First-principles data

Within RPBE-D3(0) on r²SCAN+rVV10 geometries, one H2 molecule on free-standing graphene with a six-atom hole (one ring) whose 6 rim atoms are replaced by O (remark: r2SCAN+rVV10 missed its lab check on the few such cases measured; partly strain, at r2SCAN+rVV10's lattice constant) is found to have a potential energy at the permeation saddle point relative to infinite gas–sheet separation of 0.030 eV and a diffusion barrier through the sheet, starting from the physisorption site of 0.105 eV.